Calculations on the gas-phase dissociation MoO2(acac)2 → MoO2(acac) + acac (acac: acetylacetonato) with r2SCAN-D4//ωB97X-D3(BJ) (remark: not checked against measurements) yield a D_0 of 3.33 eV.

With r2SCAN-D4//ωB97X-D3(BJ), we obtain for the gas-phase dissociation SiH2(CF3) → SiH2 + CF3 (remark: not checked against measurements) a D_0 of 2.76 eV.

Calculations on S(O)H → SO + H (gas phase) with ωB97M-V//ωB97X-D3(BJ) (remark: not checked against measurements) yield a D_0 of 2.50 eV.

With ωB97M-V//ωB97X-D3(BJ), we obtain for MoF4(NH2) → MoF3(NH2) + F (gas phase) (remark: not checked against measurements) a D_0 of 4.54 eV.

Calculations on GaH(OH2) → GaH + H2O (gas phase) with B2GP-PLYP-D3(BJ)//ωB97X-D3(BJ) (remark: not checked against measurements) yield a D_0 of 0.26 eV.

With B2GP-PLYP-D3(BJ)//ωB97X-D3(BJ), we obtain for the gas-phase dissociation AgCl(PH3) → AgCl + PH3 (remark: not checked against measurements) a D_0 of 1.43 eV.

With CCSD(T)//ωB97X-D3(BJ), we obtain for IrCl2 → IrCl + Cl (gas phase) (remark: not checked against measurements) a D_0 of 3.96 eV.

With r2SCAN-D4//ωB97X-D3(BJ), we obtain for HfClBr3 → HfClBr2 + Br (gas phase) (remark: not checked against measurements) a D_0 of 4.57 eV.

With ωB97M-V//ωB97X-D3(BJ), we obtain for the gas-phase dissociation LaCl3(NHMe2) → LaCl3 + HNMe2 (remark: not checked against measurements) a D_0 of 1.43 eV.

With ωB97M-V//ωB97X-D3(BJ), we obtain for the gas-phase dissociation Hf(NMe2)(OH)3 → Hf(OH)3 + NMe2 (remark: not checked against measurements) a D_0 of 3.97 eV.

Calculations on the gas-phase dissociation GeCl3(OEt) → GeCl3 + OEt with ωB97M-V//ωB97X-D3(BJ) (remark: not checked against measurements; a structure keeps a stray imaginary mode) yield a D_0 of 3.58 eV.

Calculations on the gas-phase dissociation ZnCl(acac) → Zn(acac) + Cl (acac: acetylacetonato) with B2GP-PLYP-D3(BJ)//ωB97X-D3(BJ) (remark: not checked against measurements) yield a D_0 of 4.54 eV.